{"compound": "Si–O bond cleavage in Si(OH)₃-OAs(OH)₂ (a cluster model of As-doped oxide) by aqueous H₃PO₄", "system": "microsolvated by 3 extra waters, 1 mol/L etchant, associative route", "method": "ωB97M-V/SMD//B3LYP-D4", "remark": "this method missed its lab check", "reactant complex (RC) electronic energy relative to infinitely separated reactants [kJ mol⁻¹]": -57.2, "electronic energy of TS1 (Si–O bond formation) relative to the isolated reactants [kJ mol⁻¹]": -16.0, "relative electronic energy of the first intermediate (adduct, separated reactants = 0) [kJ mol⁻¹]": -20.7, "E_el(TS2, H transfer) − E_el(separated reactants) [kJ mol⁻¹]": -4.8, "electronic energy of the addition intermediate Int2 relative to the separated-reactant asymptote [kJ mol⁻¹]": -19.6, "electronic energy change from the separated reactants to transition state 3 (Si-O bond dissociation) [kJ mol⁻¹]": -11.9}
{"compound": "isolated slab with 5 metal-atom layers built from bulk P21/c HfO₂ in the (111) orientation", "system": "adsorbate-free (2 × 1) surface unit cell", "method": "one-shot HSE06 on r2SCAN+rVV10 orbitals and geometries", "remark": "not checked against measurements; the k-mesh can miss a band edge", "ionization energy averaged over both surfaces [eV]": 7.93, "depth of the conduction band minimum below the vacuum level, averaged over both faces [eV]": 2.17, "calculated band gap (counting any surface states) [eV]": 5.76}
{"compound": "regular Si-O bond near the interface of orthorhombic Hf0.5Zr0.5O2(100) on amorphous SiO2", "system": "0.6 Å into the amorphous SiO2 from interface 1, total charge 0, reaction: among the atoms of Si-O + HF, a step that breaks Hf-O, Hf-O, Si-O, Si-F and O-H and forms Hf-O, Hf-O, Si-F, Si-O and O-H", "method": "DFT-HSE06", "remark": "one path at one site in one model; may include a change elsewhere in the stack; not checked against measurements", "reaction energy ΔE_r (E_FS − E_IS) [eV]": 1.95}
{"compound": "orthorhombic NbSrO₃", "system": "r2SCAN-relaxed structure, a < c < b", "method": "DFT-PBEsol", "a-axis ρ₀λ figure of merit in the constant-mean-free-path approximation [×10⁻¹⁶ Ω m²]": 14.7, "ρ₀λ product along b (constant mean free path approximation) [×10⁻¹⁶ Ω m²]": 14.9, "ρ₀λ product along c (constant mean free path approximation) [×10⁻¹⁶ Ω m²]": 14.9, "ρ_0λ from the directionally averaged conductivity in the constant-mean-free-path approximation [×10⁻¹⁶ Ω m²]": 14.8}
{"compound": "reaction NiOCl(g) → NiO(g) + Cl(g)", "method": "B2GP-PLYP-D3(BJ)//ωB97X-D3(BJ)", "remark": "not checked against measurements; spin-contaminated", "bond dissociation energy at 0 K [eV]": 3.77}
{"compound": "otherwise clean GaAs(111)A-2×2", "system": "reaction H* + H* → H2(g) (recombinative desorption) at two bonded surface atoms (Ga-H and As-H), 1.66 nm² cell", "method": "r2SCAN+rVV10", "remark": "this method missed its lab check on barriers; a higher saddle may lie on the way", "activation energy [eV]": 1.32, "backward barrier from the adsorbed products [eV]": 1.46}
{"compound": "interstitial H atom near the interface of a Si₄O₅N₂ layer on Si(001)", "system": "bonded to 1 N (charge +1) or 1 Si (charge -1), 0.9 Å into Si from interface 2", "method": "TASK", "remark": "one site in one model; a metastable level in HSE06; its depth differs with its charge; the same calculation in HSE06 missed its lab check", "0/-1 CTL with respect to the VBM of Si [eV]": 0.54}
{"compound": "hydroxylated (101) surface of α-cristobalite SiO₂, 4.9 OH nm⁻², all single silanols", "system": "reaction O-SiMe3* + HfCl4 → O-HfCl3* + SiMe3Cl (inhibitor's displacement; following O-H* + SiMe3(NMe2) → O-SiMe3* + HNMe2; the grafted Si is bonded to one O of the surface), in-plane supercell area 1.63 nm²", "method": "r2SCAN+rVV10", "ZPE shift of the forward reaction barrier, from the adsorbed state [eV]": 0.00, "difference in zero-point energy between the transition state and the separated reactants [eV]": 0.02, "zero-point energy correction to the adsorption energy before reaction [eV]": 0.02, "zero-point vibrational contribution to the energy of reaction, from isolated reactants to isolated products [eV]": -0.02}
{"compound": "interstitial H in amorphous In-Ga-Zn oxide (In:Ga:Zn = 1:1:2)", "system": "mean over sites", "method": "HSE06 (relaxed in HSE06)", "remark": "a learned potential made the glass; not checked against measurements; some of its traps are shallow in r2SCAN, and may ionise in a larger cell", "reaction energy ΔE for converting the hydride to OH beside two trapped electrons in the -1 charge state [eV]": -0.44}
{"compound": "aqueous half-reaction [RuF3(OH)2(H2O)]⁻ + e⁻ ⇌ [RuF3(OH)2(H2O)]²⁻", "method": "ωB97M-V/SMD//B3LYP-D4 with no outer waters and a literature proton hydration energy", "remark": "this method missed its lab check; the method's mean absolute error on like measurements is 0.49 V", "standard redox potential (vs. SHE) [V]": 0.02}
{"compound": "Si₂Cl₆ on the 2×1 reconstructed Ge(100) surface terminated by one Cl per dimer atom", "system": "adsorbed without dissociation, 0.78/nm²", "method": "r2SCAN+rVV10", "remark": "not checked against measurements", "ΔE_ads (negative means binding) [eV]": -0.39}
{"compound": "clean W(110)", "system": "tetrakis(dimethylamido)hafnium adsorbed on a full inhibitor layer of chlorotrimethylsilane (bound by SiMe3Cl → SiC3H9* + Cl*; 2.0 per nm²), less one molecule per cell,, in-plane cell area 1.48 nm²", "method": "transition-state theory on optB88-vdW//r2SCAN+rVV10", "remark": "not checked against measurements; the inhibitors move aside, over an unknown barrier; with estimated vibrations", "Arrhenius desorption activation energy of the intact molecule at 250 °C [eV]": 2.30, "log10(k_des/s⁻¹) for molecular desorption at 150 °C": -3.8, "log10(k_des/s⁻¹) for molecular desorption at 250 °C": 1.5, "log10(k_des/s⁻¹) for molecular desorption at 350 °C": 5.0}
{"compound": "clean Ir(111)", "system": "Cr atom (in C4CrO4; bonded to 4 C, and to 3 Ir of the surface) of reacted Cr(CO)6 (split into C4CrO4 (on Ir) and 2 × CO (on Ir)), adsorption density 0.98 nm⁻²", "method": "r2SCAN ΔSCF on r2SCAN+rVV10 geometries", "remark": "not checked against measurements; other products may be lower; less sure for a transition metal in a compound", "shift in Cr 2p3/2 core ionisation energy (binding energy plus adsorbate-free surface work function) relative to chromium attached to 6 C in Cr(CO)₆ gas [eV]": -2.32, "initial-state contribution to ΔCEBE(Cr 2p3/2) w.r.t. Cr bonded to 6 C in an isolated Cr(CO)₆ molecule, with the work function φ of the adsorbate-free slab added [eV]": 0.41, "screening contribution to the Cr 2p3/2 binding energy shift with respect to Cr bound to 6 C in gaseous Cr(CO)₆, with the work function of the adsorbate-free surface added [eV]": -2.73}
{"compound": "clean Co(0001)", "system": "surface Co atom (bonded to 9 Co, and to C of the adsorbate; 0.1 Å above the adsorbate-free surface's top heavy atom; one of 3 alike) beside intact adsorbed benzene, adsorption density 1.19 nm⁻²", "method": "r2SCAN+rVV10", "shortest Co-Co bond distance [angstrom]": 2.44, "longest Co-Co bond distance [angstrom]": 2.56, "surface–adsorbate Co–C bond length [angstrom]": 2.01}
{"compound": "isolated slab with 8 metal-atom layers built from bulk P21/c Hf₀.₅Zr₀.₅O₂ in the (1̄01) orientation", "system": "layered order with Hf and Zr each on every other plane, no surface passivation", "method": "r2SCAN+rVV10", "remark": "not checked against measurements", "cation sublattice layer spacing L1–L2 (L1 at the surface, both faces averaged) [angstrom]": 1.733, "cation sublattice layer spacing L2–L3 (L1 at the surface, both faces averaged) [angstrom]": 1.860, "cation sublattice layer spacing L3–L4 (L1 at the surface, both faces averaged) [angstrom]": 2.009, "cation sublattice layer spacing L4–L5 (L1 at the surface, both faces averaged) [angstrom]": 1.902}
{"compound": "low-density amorphous InGaZnO₄ (4.75 g/cm³)", "system": "O atom (bonded to 1 In and 2 Ga at 1.84 to 2.18 Å), pristine, quenched model 2", "method": "r2SCAN with semicore states", "remark": "such values missed their lab check; a learned potential made the glass", "¹⁷O quadrupolar coupling constant C_Q [MHz]": 4.10}